Computed values

[an NMR calculation (GIPAW in r2SCAN-L, calibrated on measured shifts)] Be5P4F10 [P-4m2], element: P: ³¹P isotropic chemical shift δ_iso = -512 ppm
[an NMR calculation (GIPAW in r2SCAN-L, calibrated on measured shifts)] Li2Be5P4 [P-42m], element: P: ³¹P isotropic chemical shift δ_iso = -457 ppm